According to r2SCAN + SOC, hole-type charge carriers in hexagonal Ca5(PO4)3F (P6_3/m) (remark: The holes are so heavy that they may hop rather than move in bands, which the calculation assumes) has a Seebeck coefficient at 300 K (doping 1e+18 per cm³) of 736 μV/K, a Seebeck coefficient at 300 K (doping 1e+19 per cm³) of 538 μV/K, a Seebeck coefficient at 300 K (doping 1e+20 per cm³) of 340 μV/K and a Seebeck coefficient at 300 K (doping 1e+21 per cm³) of 150 μV/K.
According to HSE06 + SOC, electrons in AgGaGeSe4 (I-4) has a Seebeck coefficient at 300 K (doping 1e+18 per cm³) of -283 μV/K, a Seebeck coefficient at 300 K (doping 1e+19 per cm³) of -114 μV/K and a Seebeck coefficient at 300 K (doping 1e+20 per cm³) of -39 μV/K.
At the r2SCAN + SOC level, CB electrons in triclinic In5SnSb3Te (P1) (remark: The undoped crystal's own electrons and holes change the coefficient by 10 μV/K or more up to 10¹⁸ per cm³ at 600 K and up to 10¹⁹ at 900 K, and the second set's often at heavier doping and lower temperature too. Those values hang on the gap, and on giving electrons and holes the same relaxation time. r2SCAN usually makes a gap too narrow. HSE06 gives these bands a gap of 0.12 eV) shows a Seebeck coefficient at 300 K (doping 1e+18 per cm³) of -70 μV/K and a Seebeck coefficient at 300 K (doping 1e+19 per cm³) of -32 μV/K.
At the HSE06 + SOC level, hole-type charge carriers in orthorhombic Ba3AlSb3 (Cmce) shows a Seebeck coefficient at 300 K (doping 1e+18 per cm³) of 467 μV/K, a Seebeck coefficient at 300 K (doping 1e+19 per cm³) of 279 μV/K, a Seebeck coefficient at 300 K (doping 1e+20 per cm³) of 133 μV/K and a Seebeck coefficient at 300 K (doping 1e+21 per cm³) of 37 μV/K.
According to HSE06 + SOC, hole-type charge carriers in tetragonal Cs2(N3)Br (P4/mbm) has a Seebeck coefficient at 300 K (doping 1e+18 per cm³) of 664 μV/K, a Seebeck coefficient at 300 K (doping 1e+19 per cm³) of 466 μV/K, a Seebeck coefficient at 300 K (doping 1e+20 per cm³) of 267 μV/K and a Seebeck coefficient at 300 K (doping 1e+21 per cm³) of 80 μV/K.
According to r2SCAN + SOC, hole-type charge carriers in orthorhombic InAlN2 (Pna2_1) has a Seebeck coefficient at 300 K (doping 1e+18 per cm³) of 666 μV/K, a Seebeck coefficient at 300 K (doping 1e+19 per cm³) of 469 μV/K, a Seebeck coefficient at 300 K (doping 1e+20 per cm³) of 280 μV/K and a Seebeck coefficient at 300 K (doping 1e+21 per cm³) of 119 μV/K.
At the HSE06 + SOC level, holes in Sc2MoO6 (P42/mnm) shows a Seebeck coefficient at 300 K (doping 1e+18 per cm³) of 585 μV/K, a Seebeck coefficient at 300 K (doping 1e+19 per cm³) of 388 μV/K, a Seebeck coefficient at 300 K (doping 1e+20 per cm³) of 198 μV/K and a Seebeck coefficient at 300 K (doping 1e+21 per cm³) of 57 μV/K.
According to HSE06 + SOC, holes in K2NaYF6 (Fm-3m) (remark: The holes are so heavy that they may hop rather than move in bands, which the calculation assumes) has a Seebeck coefficient at 300 K (doping 1e+18 per cm³) of 828 μV/K, a Seebeck coefficient at 300 K (doping 1e+19 per cm³) of 630 μV/K, a Seebeck coefficient at 300 K (doping 1e+20 per cm³) of 431 μV/K and a Seebeck coefficient at 300 K (doping 1e+21 per cm³) of 232 μV/K.
According to HSE06 + SOC, CB electrons in rhombohedral Sr3V2O8 (R-3m) has a Seebeck coefficient at 300 K (doping 1e+18 per cm³) of -678 μV/K, a Seebeck coefficient at 300 K (doping 1e+19 per cm³) of -480 μV/K, a Seebeck coefficient at 300 K (doping 1e+20 per cm³) of -284 μV/K and a Seebeck coefficient at 300 K (doping 1e+21 per cm³) of -108 μV/K.
According to HSE06 + SOC, hole-type charge carriers in monoclinic HfTi2Ni3PdAs4 (Pm) has a Seebeck coefficient at 300 K (doping 1e+18 per cm³) of -13 μV/K, a Seebeck coefficient at 300 K (doping 1e+19 per cm³) of -12 μV/K, a Seebeck coefficient at 300 K (doping 1e+20 per cm³) of -7 μV/K and a Seebeck coefficient at 300 K (doping 1e+21 per cm³) of 33 μV/K.
According to r2SCAN + SOC, CB electrons in orthorhombic CaYCuSe3 (Cmcm) has a Seebeck coefficient at 300 K (doping 1e+18 per cm³) of -480 μV/K, a Seebeck coefficient at 300 K (doping 1e+19 per cm³) of -284 μV/K, a Seebeck coefficient at 300 K (doping 1e+20 per cm³) of -110 μV/K and a Seebeck coefficient at 300 K (doping 1e+21 per cm³) of -27 μV/K.
According to HSE06 + SOC, hole-type charge carriers in monoclinic Ti(PO4)F (C2/c) has a Seebeck coefficient at 300 K (doping 1e+18 per cm³) of 749 μV/K, a Seebeck coefficient at 300 K (doping 1e+19 per cm³) of 551 μV/K, a Seebeck coefficient at 300 K (doping 1e+20 per cm³) of 355 μV/K and a Seebeck coefficient at 300 K (doping 1e+21 per cm³) of 170 μV/K.